According to r²SCAN+rVV10, wurtzite GaN with Ca on 16.7% of the cation sites and Si on 16.7% of the cation sites ((0001) film at 0% biaxial strain, one quasi-random Ga32Ca8Si8N48 cell, single domain) has a clamped-ion piezoelectric coefficient e33 of -0.74 C/m2, an e33, ionic part of 1.48 C/m2 and an elastic stiffness coefficient C33, clamped-ion contribution of 412 GPa.
At the r²SCAN+rVV10 level, Ba- and Nb-codoped o-Hf₀.₅Zr₀.₅O₂ (Pca2₁), Ba at 6.25% and Nb at 12.5% of the cation sublattice (fully relaxed, one Hf₁₃Zr₁₃Nb₄Ba₂O₆₄ special quasirandom structure (SQS), single-domain, x_1 along the long axis and x_3 along P, with P referenced to fluorite) shows a clamped-ion piezoelectric coefficient e33 of 0.63 C/m2, an e33, ionic part of -2.11 C/m2 and an elastic stiffness coefficient C33, clamped-ion contribution of 412 GPa.
At the r²SCAN+rVV10 level, wurtzite-type ZnO with calcium substituted on 25% of the cation sites (film orientation (0001), -2% biaxial strain, single quasi-random Zn₃₆Ca₁₂O₄₈ supercell, mono-domain) shows a clamped-ion piezoelectric coefficient e33 of -0.61 C/m2, an e33, ionic part of 2.07 C/m2 and an elastic stiffness coefficient C33, clamped-ion contribution of 273 GPa.
At the r²SCAN+rVV10 level, polar orthorhombic (Pca21) ZrO2 with Y on 3.12% of the cation sites, Gd on 3.12% of the cation sites and compensating vacancies on 1.56% of the O sites (stress-free, one quasi-random Zr30YGdO63 cell, single domain, axis 1 the long one and 3 along the polarization as counted from fluorite) shows a clamped-ion piezoelectric coefficient e33 of 0.61 C/m2, an e33, ionic part of -2.20 C/m2 and an elastic stiffness coefficient C33, clamped-ion contribution of 415 GPa.
According to r²SCAN+rVV10, Al,Cl-codoped polar orthorhombic Hf₀.₅Zr₀.₅O₂ (Pca2₁) with Al on 6.25% of cation sites and Cl on 3.12% of anion sites (fully relaxed, one Hf₁₅Zr₁₅Al₂O₆₂Cl₂ special quasirandom structure (SQS), single-domain, x_1 along the long axis and x_3 along P, with P referenced to fluorite) has a clamped-ion piezoelectric coefficient e33 of 0.56 C/m2, an e33, ionic part of -2.46 C/m2 and an elastic stiffness coefficient C33, clamped-ion contribution of 431 GPa.
According to r²SCAN+rVV10, ZrO₂ (polar orthorhombic Pca2₁) doped with Pr on 12.5% of the cation sublattice and charge-balanced by vacancies on 3.12% of O sites (fully relaxed, one Zr₂₈Pr₄O₆₂ special quasirandom structure (SQS), single-domain, x_1 along the long axis and x_3 along P, with P referenced to fluorite) (remark: the polar phase is strongly distorted) has a clamped-ion piezoelectric coefficient e33 of 0.41 C/m2, an e33, ionic part of -0.59 C/m2 and an elastic stiffness coefficient C33, clamped-ion contribution of 424 GPa.
At the r²SCAN+rVV10 level, N-substituted o-Hf₀.₅Zr₀.₅O₂ (Pca2₁, polar) with N on 3.12% of anion sites and compensating vacancies on 1.56% of O sites ((111)-oriented film, ε = -2% (biaxial), one Hf₁₆Zr₁₆O₆₁N₂ special quasirandom structure, monodomain, x1 along the long cell axis, x3 along P referenced to fluorite) shows a clamped-ion piezoelectric coefficient e33 of 0.61 C/m2, an e33, ionic part of -2.12 C/m2 and an elastic stiffness coefficient C33, clamped-ion contribution of 463 GPa.
According to r²SCAN+rVV10, polar orthorhombic (Pca21) HfO2 with Ca on 6.25% of the cation sites and W on 6.25% of the cation sites (stress-free, one quasi-random Hf28Ca2W2O64 cell, single domain, axis 1 the long one and 3 along the polarization as counted from fluorite) has a clamped-ion piezoelectric coefficient e33 of 0.61 C/m2, an e33, ionic part of -2.07 C/m2 and an elastic stiffness coefficient C33, clamped-ion contribution of 449 GPa.